Formula & Symmetry & Theory & Average distance from the Si site to its 12 nearest neighbors [Å] \\
\hline
monoclinic Ag1 Au8 Si2 & C2/m & GGA-PBEsol & 2.904 \\
Pt4AgPdSi2 & Cm & GGA-PBEsol & 2.784 \\